Task: estimate the GGA-PBEsol result for AlGa₅P₃As₃ in Cm.
Answer: electron effective mass 0.10 m₀

Q: What does r²SCAN give for AlBiO₃ in R3̄c?
A: The reciprocal of the direction-averaged inverse hole effective mass is 1.043 m₀.